DFT results

| Crystal | Symmetry | Theory | Shear modulus [GPa] | Young's modulus (Y) [GPa] |
|---|---|---|---|---|
| Ac3C4 | Cmmm | r2SCAN | 48 | 119 |
| Pd2PoTe | P-6m2 | PBEsol | 24 | 67 |
| Zr2Si | I4/mcm | r2SCAN | 96 | 232 |
| HfTe | P-6m2 | r2SCAN+rVV10 | 63 | 160 |